compound	symmetry	theory	remark	heat of formation [eV per atom]
MoTiS3Se	P3m1	SevenNet-0 (machine-learned potential)	doubtful: it includes the strain energy of another functional's geometry	-0.98
AlAuO2	P4/mmm	MACE-MPA-0 (machine-learned potential)	doubtful: it includes the strain energy of another functional's geometry	-1.19
SnGe3	Cm	r2SCAN meta-GGA	doubtful: it includes the strain energy of another functional's geometry	0.06
K2Se3	Pnma	DFT-LDA	-	-0.83
Cd6S5Se	P3m1	PBE+D3(BJ)	doubtful: it includes the strain energy of another functional's geometry	-0.65
Nb2Cu	P4/mmm	DFT (PBE)	-	0.63
Al7Ir3MoW	P312	DFT (PBE)	-	-0.33
Sn2GaHgO6	R3	DFT (PBEsol)	-	-1.38
Sn2Ge3SiN8	Cm	r2SCAN meta-GGA	-	-0.09
ReMn5Pt2	Amm2	DFT (PBEsol)	-	-0.21
TiNbAl6	Cmmm	DFT (PBEsol)	-	-0.42
TaVBi3O9	P21	PBE+U	-	-2.30